{"compound": "(101)-oriented α-cristobalite SiO2 with a single-silanol surface concentration of 4.9 × 10¹⁴ cm⁻²", "system": "C atom (in C8H21HfN2O2; bonded to 3 H and N; one of 2 alike) of the adsorbed product of the step O-Hf(NEtMe)3* + glycol → O-Hf(NEtMe)2(OCH2CH2OH)* + HNEtMe (earlier: Hf(NEtMe)4 binds at O-H and loses NEtMe as HNEtMe), adsorbed at an areal density of 0.61/nm²", "method": "PBEsol ΔSCF on r2SCAN+rVV10 geometries", "remark": "not checked against measurements; the product may have lower forms", "core-level C 1s binding-energy shift (relative to C bonded to 3 H and N in gaseous Hf(NEtMe)4) [eV]": 0.18}